First-principles data

Task: estimate the DFT-r2SCAN result for CaGaIrSn (Amm2).
Answer: plasma energy ħω_p 4.34 eV, rms Fermi velocity ⟨v_F²⟩^(1/2) 6.33 ×10⁵ m/s, electrical resistivity times electron MFP 17.1 ×10⁻¹⁶ Ω m², smallest intraband plasma frequency 3.23 eV, highest plasma frequency ωp in any direction 5.36 eV and resistivity–mean free path product along the best axis 11.5 ×10⁻¹⁶ Ω m²

Task: estimate the DFT-r2SCAN result for B4Co21Nd5 (P6/mmm).
Answer: plasma energy ħω_p 2.50 eV, rms Fermi velocity ⟨v_F²⟩^(1/2) 2.08 ×10⁵ m/s, electrical resistivity times electron MFP 22.3 ×10⁻¹⁶ Ω m², smallest intraband plasma frequency 2.29 eV, highest plasma frequency ωp in any direction 2.86 eV and resistivity–mean free path product along the best axis 20.8 ×10⁻¹⁶ Ω m²